First-principles data

## cerium-doped ZrO$_2$ in the polar Pca2_1 phase, Ce on 6.25% of cation sites, (111)-oriented film at 0% epitaxial strain, biaxial, one Zr$_{30}$Ce$_2$O$_{64}$ special quasirandom structure, uniform switching through the Pbcm phase, oxygen ions passing through the cation planes
HSE06 on r2SCAN+rVV10 geometries results
remark: not checked against measurements
polarization switching barrier: 165.1 meV per formula unit

## polar Pca2₁ ZrO$_2$ with cation-site Al and anion-site F fractions of 6.25% and 3.12% respectively, zero stress, one Zr$_{30}$Al$_2$O$_{62}$F$_2$ SQS supercell, best unconstrained minimum-energy path found for switching 32 f.u.
DFT (LDA) results
remark: not checked against measurements
polarization switching barrier: 35.5 meV per formula unit

## vacancy-compensated Ga-doped Pca2₁ Hf$_{0.5}$Zr$_{0.5}$O$_2$, Ga on 6.25% of cation sites and vacancies on 1.56% of O sites, (001)-oriented film at 0% epitaxial strain, biaxial, one Hf$_{15}$Zr$_{15}$Ga$_2$O$_{63}$ special quasirandom structure, uniform switching through the Pbcm phase, oxygen ions passing through the cation planes
r2SCAN+rVV10 results
remark: not checked against measurements
polarization switching barrier: 143.7 meV per formula unit
E$_{reversed}$ − E$_{initial}$ (dopants fixed in place): 7.7 meV per formula unit
½ΔP on switching, c-axis component: 71.1 μC/cm2

## polar Pca2₁ ZrO$_2$ with cation-site Ga and anion-site F fractions of 12.5% and 6.25% respectively, zero stress, one Zr$_{28}$Ga$_4$O$_{60}$F$_4$ SQS supercell, best unconstrained minimum-energy path found for switching 32 f.u.
DFT (LDA) results
remark: not checked against measurements; its saddle is one of uniform reversal
polarization switching barrier: 39.6 meV per formula unit

## vacancy-compensated Gd-doped Pca2₁ ZrO$_2$, Gd on 6.25% of cation sites and vacancies on 1.56% of O sites, (001) film with ε$_{xx}$ = ε$_{yy}$ = +1% in the film plane, one Zr$_{30}$Gd$_2$O$_{63}$ SQS supercell, homogeneous reversal, former spacer layers carrying the polarization afterwards and former polar layers acting as spacers
DFT (LDA) results
remark: not checked against measurements
polarization switching barrier: 20.8 meV per formula unit
E$_{reversed}$ − E$_{initial}$ (dopants fixed in place): 5.3 meV per formula unit
½ΔP on switching, c-axis component: 47.0 μC/cm2

## polar orthorhombic (Pca21) Hf0.5Zr0.5O2 with Ca on 3.12% of the cation sites and compensating vacancies on 1.56% of the O sites, (001) film at +2% biaxial strain, one quasi-random Zr16Hf15CaO63 cell, uniform polarization reversal through the tetragonal structure
HSE06 on r2SCAN+rVV10 geometries results
remark: not checked against measurements; the tetragonal structure is no minimum here, so the path may pass by others
polarization switching barrier: 49.6 meV per formula unit

## wurtzite AlN doped with Zr (18.8% of cation sites), charge-compensated by cation vacancies (6.25% of cation sites), stress-free, one Al$_{36}$Zr$_9$N$_{48}$ SQS, homogeneous ferroelectric reversal along the path through the layered-hexagonal nonpolar reference
DFT-r2SCAN results
remark: not checked against measurements
polarization switching barrier: 119.9 meV per formula unit
E$_{reversed}$ − E$_{initial}$ (dopants fixed in place): 5.6 meV per formula unit
½ΔP on switching, c-axis component: 109.5 μC/cm2

## lanthanum-doped wurtzite Al$_{0.67}$Sc$_{0.33}$N (16.7% of cation sites), Al$_{24}$Sc$_{16}$La$_8$N$_{48}$ SQS (one configuration), (0001) film strained biaxially by -2%, homogeneous +P to -P or reverse switching through the layered hexagonal structure
DFT-r2SCAN results
remark: not checked against measurements
polarization switching barrier: 338.4 meV per formula unit
E$_{reversed}$ − E$_{initial}$ (dopants fixed in place): 0.1 meV per formula unit
½ΔP on switching, c-axis component: 106.7 μC/cm2

## wurtzite GaN doped with Ge (18.8% of cation sites), charge-compensated by cation vacancies (6.25% of cation sites), zero stress, one Ga$_{36}$Ge$_9$N$_{48}$ SQS supercell, best unconstrained minimum-energy path found for switching 48 f.u.
r2SCAN+rVV10 results
remark: not checked against measurements
polarization switching barrier: 94.5 meV per formula unit

## polar orthorhombic (Pca21) ZrO$_2$ with 12.5% Ce on the cation sites, the dopants clustered on neighbouring sites, Zr$_{28}$Ce$_4$O$_{64}$ cell at zero stress, coherent polarization reversal via the tetragonal structure
HSE06 on r2SCAN+rVV10 geometries results
remark: not checked against measurements
polarization switching barrier: 22.3 meV per formula unit

## w-AlN with 25% Y on the cation sublattice, ordered as complete columns parallel to c, mechanically free, Al$_{36}$Y$_{12}$N$_{48}$ cell, homogeneous polarity inversion along the layered hexagonal pathway
HSE06 on r2SCAN+rVV10 geometries results
remark: not checked against measurements
polarization switching barrier: 298.3 meV per formula unit

## wurtzite AlN with Ca on 8.33% of the cation sites and Ti on 8.33% of the cation sites, stress-free, one quasi-random Al40Ca4Ti4N48 cell, uniform polarization reversal through the layered hexagonal structure
r2SCAN+rVV10 results
remark: not checked against measurements
polarization switching barrier: 183.9 meV per formula unit
E$_{reversed}$ − E$_{initial}$ (dopants fixed in place): 15.3 meV per formula unit
½ΔP on switching, c-axis component: 126.8 μC/cm2

## polar orthorhombic (Pca21) HfO2 with La on 3.12% of the cation sites, Gd on 3.12% of the cation sites and compensating vacancies on 1.56% of the O sites, stress-free, one quasi-random Hf30LaGdO63 cell, uniform polarization reversal through the tetragonal structure
HSE06 on r2SCAN+rVV10 geometries results
remark: not checked against measurements; the tetragonal structure is distorted
polarization switching barrier: 58.5 meV per formula unit

## o-HfO$_2$:Zr (Pca2₁, 75% of cations) with the dopants filling successive neighbouring cation planes stacked along [010], Zr$_{24}$Hf$_8$O$_{64}$ cell at zero stress, coherent polarization reversal via the tetragonal structure
r2SCAN+rVV10 results
remark: not checked against measurements
polarization switching barrier: 52.0 meV per formula unit
E$_{reversed}$ − E$_{initial}$ (dopants fixed in place): -0.1 meV per formula unit
½ΔP on switching, c-axis component: 53.8 μC/cm2

## polar orthorhombic Hf$_{0.5}$Zr$_{0.5}$O$_2$ (space group Pca2_1) with 12.5% of the cations replaced by Gd and 12.5% by Nb, stress-free cell, one SQS of composition Hf$_{12}$Zr$_{12}$Gd$_4$Nb$_4$O$_{64}$, uniform +P to -P reversal, polar ↔ spacer layers
r2SCAN+rVV10 results
remark: not checked against measurements
polarization switching barrier: 28.6 meV per formula unit
E$_{reversed}$ − E$_{initial}$ (dopants fixed in place): -9.8 meV per formula unit
½ΔP on switching, c-axis component: 52.2 μC/cm2

## silicon-doped HfO$_2$ in the polar Pca2_1 phase, Si on 3.12% of cation sites, stress-free cell, one SQS of composition Hf$_{31}$SiO$_{64}$, uniform +P to -P reversal, polar ↔ spacer layers
HSE06 on r2SCAN+rVV10 geometries results
remark: not checked against measurements; may be too low, as this method's own top may lie elsewhere; another path to the same state is lower
polarization switching barrier: 24.9 meV per formula unit

## polar orthorhombic (Pca21) ZrO2 with Sc on 6.25% of the cation sites and compensating vacancies on 1.56% of the O sites, (111) film at +3% biaxial strain, one quasi-random Zr30Sc2O63 cell, uniform polarization reversal with oxygen crossing the cation planes, through Pbcm
DFT-r2SCAN results
remark: not checked against measurements; the polar phase is strongly distorted
polarization switching barrier: 170.8 meV per formula unit
E$_{reversed}$ − E$_{initial}$ (dopants fixed in place): -4.5 meV per formula unit
½ΔP on switching, c-axis component: 79.3 μC/cm2

## wurtzite AlN with La on 8.33% of the cation sites, (0001) film at +2% biaxial strain, one quasi-random Al44La4N48 cell, lowest unconstrained path found for polarization reversal in 48 formula units
DFT-PBEsol results
remark: not checked against measurements
polarization switching barrier: 58.4 meV per formula unit

## lanthanum-doped wurtzite Al$_{0.67}$Sc$_{0.33}$N (16.7% of cation sites), zero stress, one Al$_{24}$Sc$_{16}$La$_8$N$_{48}$ SQS supercell, best unconstrained minimum-energy path found for switching 48 f.u.
DFT (LDA) results
remark: not checked against measurements
polarization switching barrier: 34.5 meV per formula unit

## vacancy-compensated Y-doped Pca2₁ ZrO$_2$, Y on 6.25% of cation sites and vacancies on 1.56% of O sites, (111) film under -2% biaxial strain, one quasirandom Zr$_{30}$Y$_2$O$_{63}$ supercell, lowest of the unconstrained polarization-reversal paths found, 32 f.u. reversed
HSE06 on r2SCAN+rVV10 geometries results
remark: not checked against measurements
polarization switching barrier: 22.1 meV per formula unit

## wurtzite AlN with B on 16.7% of the cation sites, stress-free, one quasi-random Al40B8N48 cell, uniform polarization reversal through the layered hexagonal structure
HSE06 on r2SCAN+rVV10 geometries results
remark: not checked against measurements
polarization switching barrier: 301.6 meV per formula unit

## polar orthorhombic (Pca21) ZrO2 with Ca on 3.12% of the cation sites and Ta on 6.25% of the cation sites, stress-free, one quasi-random Zr29Ta2CaO64 cell, lowest unconstrained path found for polarization reversal in 32 formula units
HSE06 on r2SCAN+rVV10 geometries results
remark: not checked against measurements
polarization switching barrier: 33.0 meV per formula unit

## w-AlN with 25% In on the cation sublattice, ordered as complete columns parallel to c, stress: 0, cell: Al$_{36}$In$_{12}$N$_{48}$, polarization reversal path: lowest found without constraints, formula units switched: 48
HSE06 on r2SCAN+rVV10 geometries results
remark: not checked against measurements
polarization switching barrier: 91.7 meV per formula unit

## scandium-doped wurtzite GaN (8.33% of cation sites), (0001) film under 0% biaxial strain, one quasirandom Ga$_{44}$Sc$_4$N$_{48}$ supercell, lowest of the unconstrained polarization-reversal paths found, 48 f.u. reversed
DFT (LDA) results
remark: not checked against measurements
polarization switching barrier: 110.2 meV per formula unit